Computed values

Within PBE, Ba₂WTeO₈ (space group I4̄, tetragonal) is found to have a calculated E_gap of 3.10 eV.
Within PBE, the (001) face of beta-W (3.1 Å slab) (remark: doubtful) is found to have an electronic density of states near the Fermi level (within about 0.2 eV) of 0.935 states/eV per atom.
The (101̄0) face of wurtzite AlN (space group P6₃mc, hexagonal) (8.1 Å slab) was studied in HSE06, where its ionization potential equals 6.48 eV. In experiments on AlN (P63mc), the ionisation energy is 9.5 eV (air-exposed epitaxial film, unchanged after sputter and anneal, synchrotron ARUPS).
A (100) film of HfTiGeSi₃ (ca. 9 Å thick, in the ordered crystal's own setting) was studied in PBE, where its electronic density of states near the Fermi level (within about 0.2 eV) equals 0.493 states/eV per atom.
Within r2SCAN, a neutral Ru vacancy (site 1 of 5) in Ta6NbRu5Cu2 (space group Pm) (28-atom cell, from the pure elements) (remark: doubtful: it includes the strain energy of another functional's geometry) is found to have a formation enthalpy of 2.31 eV.
Within PBE, the (112̄0) face of Hg₂ZnS₂Se (space group P3m1, trigonal) (8.3 Å slab) is found to have a conduction band minimum below the vacuum level of 4.67 eV.
The (001) surface of pyrite-type PtSb2 (space group Pa-3) (9.8 Å film) was studied in SevenNet-l3i5 (machine-learned potential), where its γ_surf equals 0.58 J/m^2.
Si₃GeC₂O₄ (space group C2, monoclinic) was studied in PBE+D3(BJ), where its average distance from Ge to its 4 nearest neighbors equals 1.874 Å and its average distance from Si to its 4 nearest neighbors equals 1.765 Å.
Zr₂S₃O (space group Pmc2₁, orthorhombic) was studied in SevenNet-l3i5 (machine-learned potential), where its V/N equals 16.1 Å³/atom.
Within PBEsol, AlB2-type YB₂ is found to have a formation energy per atom of -0.64 eV/atom.
Within LDA, the (010) face of InGa₂Al₂As₅ (space group Imm2, orthorhombic) (4.0 Å slab) is found to have an ionization potential of 5.43 eV.
Within PBE, the (0001) face of Sr₃CrN₃ (space group P6₃/m, hexagonal) (5.3 Å slab) (remark: doubtful) is found to have a nearest-neighbor distance averaged over all atoms of 2.093 Å, a separation of the film's two opposite outermost atomic planes of 2.594 Å and a min. internuclear distance of 1.730 Å.